Simulation summary

monoclinic ZrO<sub>2</sub> [P2<sub>1</sub>/c], F on the O site, charge 0, spin 1/2, on the O site with 3 Zr at a mean 2.09 Å, about C1 symmetry, nucleus: Zr with 7 O at 2.03 to 2.29 Å, 3.95 Å from the atom with the most spin; PBEsol on HSE06 geometries (remark: not checked against measurements); ⁹¹Zr quadrupole coupling constant C<sub>Q</sub>: -27.7 MHz